W(Si) Σ3 (111)/[1$\bar{1}$0] symmetric tilt grain boundary, bcc W host with Si at the boundary, 1 solute atom per 0.70 nm²; DFT-PBEsol (remark: the same calculation in r2SCAN missed its lab check); segregation energy from a substitutional site in bulk W (negative if bound) (most stable site) -1.40 eV